At the HSE06 hybrid DFT level, orthorhombic ZrTiN (space group Pmmn) shows a density of states N(E) averaged over approximately EF ± 0.2 eV of 0.483 states/eV per atom.
According to DFT (PBEsol), a neutral C interstitial in Sn5Ge6C (space group Cm) (36-atom cell, from the pure elements) has a formation energy E_f of 1.3 eV.
According to r2SCAN+SOC, orthorhombic Y₄AlSe₂(010) (space group Cmcm) (film thickness 13.2 Å) has a density of states N(E) averaged over approximately EF ± 0.2 eV of 0.853 states/eV per atom.
At the DFT (PBEsol) level, a neutral Cd vacancy (site 4 of 5) in Cd5ZnTe6 (space group Pm) (24-atom cell, from the pure elements) shows a formation energy E_f of 2.4 eV.
According to BEEF-vdW, the (001) surface of PtSn4 (space group P4/nbm) (11.2 Å film) (remark: doubtful) has a density of states N(E) averaged over approximately EF ± 0.2 eV of 0.405 states/eV per atom.
At the HSE06 hybrid DFT level, macedonite (lead(II) titanate) (remark: doubtful: it relaxed to a cell whose proportions differ from the given one's by over 8%) shows a calculated VBM–CBM gap of 3.2 eV.
According to HSE06 hybrid DFT, the (100) surface of CsMgBi (space group P4/nmm) (12.5 Å film) has a calculated VBM–CBM gap of 0.9 eV.
At the r2SCAN meta-GGA level, monoclinic ScIn₆GaN₈ (space group C2/m) shows an a-axis length of 21.28 Å, a b-axis lattice constant of 3.242 Å and a c of 5.629 Å.
At the SCAN+rVV10 level, In5Ga2P5As2 (space group Cm) shows a calculated largest energy gap near the Fermi level of 0.356 eV and a calculated E_LUMO − E_HOMO of 0.356 eV.
According to DFT-LDA, a 2D slab of orthorhombic CoTeI (space group Pmmn) (3 ML) has an energy of cleavage of 0.2 J/m^2.
At the r2SCAN meta-GGA level, monoclinic V₄Mo₅(110) (space group C2/m) (film thickness 3.7 Å) shows a surface energy γ of 3.1 J/m^2.
According to DFT (PBEsol), orthorhombic UWC₂(001) (space group Pnma) (film thickness 5.5 Å) has a density of states N(E) averaged over approximately EF ± 0.2 eV of 1.180 states/eV per atom.